diamond (carbon), substitutional chlorine (ClC), charge -2, spin 1/2, about Cs symmetry, nucleus: Cl with 3 C at 1.73 to 2.06 Å, part of the defect, 2.06 Å from the atom with the most spin | PBEsol on HSE06 geometries | eQV_zz/h for ³⁵Cl -57.8 MHz | net unpaired spin inside the atomic Voronoi polyhedron 0.185 electrons
zinc-blende GaAs (F-43m), Cl on As's site, charge +1, spin 1/2, about C3v symmetry, nucleus: Cl with 3 Ga at 2.58 to 2.60 Å, part of the defect, 3.04 Å from the atom with the most spin | r²SCAN on HSE06 geometries (remark: this charge is never the stable one) | eQV_zz/h for ³⁵Cl 22.3 MHz | net unpaired spin inside the atomic Voronoi polyhedron 0.075 electrons
4H-silicon carbide, silicon vacancy neighboring a chlorine-on-carbon substitution (VSi–ClC), 4H polytype, charge 0, spin 1/2, on the hexagonal site of C and the quasi-cubic site of Si, about C1 symmetry, nucleus: Cl with 3 Si at 2.26 to 2.28 Å, part of the defect, 3.02 Å from the atom with the most spin | r²SCAN on HSE06 geometries | eQV_zz/h for ³⁵Cl 16.2 MHz | net unpaired spin inside the atomic Voronoi polyhedron 0.011 electrons